DFT results

Formula; Space group; System; Method; Result
zinc-blende InN; -; -3% biaxial strain in the (001) plane, other dimensions held; PET-OMat-S (machine-learned potential); lowest optical phonon at the zone centre (negative if imaginary) 472.2 cm⁻¹
Mo3S5Se3Ta; Pm, no. 6; -0.75% uniaxial strain along [001]; optB88-vdW; volume 19.9 Å³ per atom
GeSi5; Imm2; +2.4% shear strain between [100] and [001]; PBEsol; calculated smallest direct gap 0.921 eV
KNbO3; Pm-3m, no. 221; -; PBE; energy relative to the Amm2 structure 14.18 meV/atom
F6Li2Sn; P-31m, no. 162; -; r2SCAN; "lowest optical phonon at the zone centre (negative if imaginary) 177.4 cm⁻¹; mean electronic relative permittivity 2.171; long-wavelength refractive index (mean over directions) 1.473; birefringence (extraordinary less ordinary index) 0.003"
Co2Mn3PtSb3; P3m1, no. 156; -; LDA; "density of states within about 0.2 eV of the Fermi level 0.434 states/eV per atom; spin polarisation near the Fermi level 89.20 %; largest spin moment on one atom 3.547 μB"
Co2Fe3Ni; P4/mmm, no. 123; -1.5% biaxial strain in the (001) plane; PET-OMat-S (machine-learned potential); "energy relative to the unstrained cell 1.116 meV/atom; mean in-plane stress, positive in tension -0.832 GPa"
cubic MoO3Pb; -; -; SevenNet-0 (machine-learned potential); "elastic constant C11 129.7 GPa; elastic constant C12 168.5 GPa; elastic constant C44 25.57 GPa"